PBEsol0 run on ordered Na0.75Li0.25Ge2N3 (space group Cm, No. 8) (remark: doubtful: it includes the strain energy of another functional's geometry) finished: energy of mixing from LiGe2N3 and NaGe2N3 in the Cmc21 structure = 10.56 meV/atom